[CCSD(T)//ωB97X-D3(BJ)] reaction SnCl₂(NH₂)(g) → SnCl₂(g) + NH₂(g) (remark: not checked against measurements): bond dissociation energy at 0 K = 1.24 eV
[B2GP-PLYP-D3(BJ)//ωB97X-D3(BJ)] gas-phase dissociation BuPO3H2 → CH3CH2CH2CH2PO2OH + H, parent molecule: butylphosphonic acid (remark: not checked against measurements): bond dissociation energy at 0 K = 4.78 eV
[ωB97M-V//ωB97X-D3(BJ)] CHF₂CHF → CHF₂CF + H (gas phase), parent molecule: 1,2,2-trifluoroethyl radical (remark: not checked against measurements): bond dissociation energy at 0 K = 4.00 eV
[CCSD(T)//ωB97X-D3(BJ)] IrHF → IrH + F (gas phase) (remark: not checked against measurements; a ground state's spin is unsure): bond dissociation energy at 0 K = 3.91 eV
[PBE0-D3(BJ)//ωB97X-D3(BJ)] reaction Mo(OH)₄(g) → Mo(OH)₃(g) + OH(g) (remark: not checked against measurements): bond dissociation energy at 0 K = 3.51 eV
[r2SCAN-D4//ωB97X-D3(BJ)] gas-phase dissociation InEt3 → InEt2 + C2H5 (remark: not checked against measurements): bond dissociation energy at 0 K = 2.12 eV
[ωB97M-V//ωB97X-D3(BJ)] gas-phase dissociation CuF(dmap) → Cu(dmap) + F, dmap: 1-dimethylamino-2-propoxo (remark: not checked against measurements): bond dissociation energy at 0 K = 4.49 eV
[B2GP-PLYP-D3(BJ)//ωB97X-D3(BJ)] gas-phase dissociation AlMe(OEt) → AlMe + OEt (remark: not checked against measurements; a structure keeps a stray imaginary mode): bond dissociation energy at 0 K = 3.41 eV
[PBE0-D3(BJ)//ωB97X-D3(BJ)] vapor-phase Cu(N₂) splitting into one copper atom and N₂ (remark: not checked against measurements): bond dissociation energy at 0 K = 0.02 eV
[r2SCAN-D4//ωB97X-D3(BJ)] the gas-phase dissociation B(SiMe3)Cl2 → B(SiMe3)Cl + Cl (remark: not checked against measurements): bond dissociation energy at 0 K = 4.99 eV
[r2SCAN-D4//ωB97X-D3(BJ)] the gas-phase dissociation GaBr2 → GaBr + Br (remark: not checked against measurements): bond dissociation energy at 0 K = 1.80 eV
[PBE0-D3(BJ)//ωB97X-D3(BJ)] reaction Ta(NH₂)₂(g) → Ta(NH₂)(g) + NH₂(g) (remark: not checked against measurements): bond dissociation energy at 0 K = 4.32 eV
[ωB97M-V//ωB97X-D3(BJ)] reaction Se(NCO)₂(g) → Se(NCO)(g) + NCO(g) (remark: not checked against measurements): bond dissociation energy at 0 K = 2.44 eV
[r2SCAN-D4//ωB97X-D3(BJ)] the gas-phase dissociation BCl2(OMe) → BCl(OMe) + Cl (remark: not checked against measurements): bond dissociation energy at 0 K = 5.02 eV
[r2SCAN-D4//ωB97X-D3(BJ)] GeH₂(C₂H₄) → GeH(C₂H₄) + H (gas phase) (remark: not checked against measurements): bond dissociation energy at 0 K = 2.82 eV
[r2SCAN-D4//ωB97X-D3(BJ)] gas-phase dissociation AlCl(NHMe) → AlCl + NHMe (remark: not checked against measurements): bond dissociation energy at 0 K = 2.30 eV
[PBE0-D3(BJ)//ωB97X-D3(BJ)] gas-phase dissociation WCl5(SMe2) → WCl5 + Me2S (remark: not checked against measurements): bond dissociation energy at 0 K = 1.03 eV
[CCSD(T)//ωB97X-D3(BJ)] gas-phase dissociation InH3(PMe3) → InH2(PMe3) + H (remark: not checked against measurements): bond dissociation energy at 0 K = 3.12 eV
[ωB97M-V//ωB97X-D3(BJ)] the gas-phase dissociation P2H4 → PH2 + PH2, parent molecule: diphosphane (remark: not checked against measurements): bond dissociation energy at 0 K = 2.46 eV
[r2SCAN-D4//ωB97X-D3(BJ)] gas-phase dissociation GaCl(OEt) → Ga(OEt) + Cl (remark: not checked against measurements): bond dissociation energy at 0 K = 2.38 eV
[r2SCAN-D4//ωB97X-D3(BJ)] gas-phase dissociation RuMeCl → RuCl + CH3 (remark: not checked against measurements; a ground state's spin is unsure): bond dissociation energy at 0 K = 2.29 eV
[B2GP-PLYP-D3(BJ)//ωB97X-D3(BJ)] gas-phase dissociation Te2 → Te + Te, parent molecule: ditellurium (remark: not checked against measurements): bond dissociation energy at 0 K = 2.44 eV
[ωB97M-V//ωB97X-D3(BJ)] reaction SiCl₂(NCO)(g) → SiCl₂(g) + NCO(g) (remark: not checked against measurements): bond dissociation energy at 0 K = 2.98 eV
[B2GP-PLYP-D3(BJ)//ωB97X-D3(BJ)] WCl₂ → WCl + Cl (gas phase) (remark: not checked against measurements; a ground state's spin is unsure): bond dissociation energy at 0 K = 4.59 eV